First-principles data

SnPt$_3$S$_5$Te$_3$ (#1) / HSEsol / density of states within about 0.4 eV of the Fermi level 0.107 states/eV per atom
Sr$_2$Au$_4$Al$_3$Ge (#115), $\mathrm{Si_{Ge}}$ center, 1 of 4 replaced / r2SCAN+SOC / density of states within about 0.4 eV of the Fermi level 0.390 states/eV per atom
Ag3BiTe4 (C2/m), Sb substituting for Te (next to 4 Ag and 2 Bi), 1 in 12 / DFT (r2SCAN) / substitution energy 0.63 eV
CrCo2Zn2 (I4/mmm) / TM / density of states within about 0.4 eV of the Fermi level 0.735 states/eV per atom
SnZnS2, In substituting for Zn in a sheet, 1 in 8 / AM05 / net spin moment of the cell 1 μB / largest spin moment on one atom 0.244 μB
Fe$_7$Pt$_6$ (#166) / PET-OMat-S (machine-learned potential) (remark: without LO-TO splitting) / top optical phonon 355 cm⁻¹
YHBrI (#164), freestanding sheet, 1L / rVV10 / energy of formation -1.55 eV per atom
Hf$_2$ZrCN$_2$(001) (#71), thickness t = 9.7 Å / r2SCAN+SOC / density of states within about 0.2 eV of the Fermi level 0.448 states/eV per atom
HfSbSe4 (C2/m), sheet, 4 layers / r2SCAN+D3(BJ) / cleavage energy 0.34 J/m²
NiAl$_3$ (#62), $\mathrm{Cd_{Al}}$ center (3-fold site), 1 of 24 replaced / DFT-PBEsol / density of states within about 0.4 eV of the Fermi level 0.306 states/eV per atom
Mg$_3$Y$_3$Pt$_2$Al(10$\bar{1}$0) (#189), thickness t = 19.3 Å / rVV10 (remark: doubtful: it includes the strain energy of another functional's geometry) / surface energy 1.32 J/m²
Hf$_3$Ni$_2$Si$_4$(110) (#12), thickness t = 10.7 Å / hybrid DFT (HSE06) / work function 3.72 eV
NbMo$_3$Cu$_2$Al$_6$ (#156) / OFR2 / density of states within about 0.4 eV of the Fermi level 0.439 states/eV per atom
Ta$_3$W$_2$Mo$_2$ (#69) / hybrid DFT (HSE06) / density of states within about 0.4 eV of the Fermi level 0.522 states/eV per atom
ordered AgAlSe$_{1.5}$Te$_{0.5}$ (#5), $\mathrm{Co_{Al}}$ center, x_Co = 25% / PBEsol+SOC (remark: doubtful: the moment doesn't fit the electron count, so bands are partly filled on this k-mesh) / net spin moment of the cell 2.447 μB / largest spin moment on one atom 1.900 μB / largest orbital moment on one atom, in size 0.179 μB
ordered Mg$_{0.75}$Zn$_{0.25}$Cu$_2$ (#8), $\mathrm{Ag_{Cu}}$ center (site 3 of 4), 1 of 24 replaced / DFT-PBEsol / density of states within about 0.4 eV of the Fermi level 0.371 states/eV per atom